Simulation summary

## HgP2 in #98
PET-OMAD-S (machine-learned potential) results
remark: without LO-TO splitting
highest-frequency Γ mode without LO–TO splitting: 451 1/cm